DFT results

Crystal & Space group & System & Method & Remark & Result & expt. \\
\hline
antiperovskite Mn3CuN & - & - & r2SCAN & not the ground state & length of lattice vector a 3.935 Å; density 6.603 g/cc; ⟨dNN⟩ 2.131 Å & a = 3.906 Å (Mn4N type, 298 K) \\
V2O5 & P-1 & +2% uniaxial strain along [100] & rVV10 & doubtful & length of lattice vector a 4.368 Å; distance from oxygen to the closest atom in its first coordination shell 1.599 Å & - \\
Zr2GaO & Cm & - & r2SCAN & - & length of lattice vector a 5.471 Å; lattice constant b 3.160 Å; density 7.005 g/cc; ⟨dNN⟩ 2.459 Å; mean Zr–neighbor distance (3 nearest neighbors) 2.319 Å & - \\
Ti3RuRh2 & P4/mmm & - & r2SCAN & - & length of lattice vector a 3.105 Å; c-axis length 9.099 Å; density 8.529 g/cc; ⟨dNN⟩ 2.658 Å; mean Ru–neighbor distance (8 nearest neighbors) 2.656 Å & - \\
CsHS & P21/m & - & r2SCAN & - & length of lattice vector a 4.888 Å; lattice constant b 5.387 Å; c-axis length 7.266 Å; density 2.949 g/cc; ⟨dNN⟩ 1.971 Å; average distance between each S atom and its closest neighbour 1.345 Å & - \\
Cu2Au2Ag & C2/c & ε_biax = +1.5% in the (001) plane & r2SCAN & - & length of lattice vector a 4.977 Å; lattice constant b 13.86 Å; c-axis length 4.823 Å; density 13.60 g/cc; ⟨dNN⟩ 2.706 Å; distance from silver to the closest atom in its first coordination shell 2.722 Å & - \\
TlInSe & P21/m & - & PBEsol & - & length of lattice vector a 3.916 Å; lattice constant b 5.307 Å; c-axis length 8.828 Å; density 7.398 g/cc; ⟨dNN⟩ 2.875 Å; mean Tl–neighbor distance (14 nearest neighbors) 3.721 Å & - \\
HfTe2 & P63mc & - & r²SCAN+rVV10 & - & length of lattice vector a 3.971 Å; c-axis length 13.76 Å; density 7.664 g/cc; ⟨dNN⟩ 2.882 Å; distance from hafnium to the closest atom in its first coordination shell 2.880 Å; maximum first-shell bond length around hafnium 2.886 Å & - \\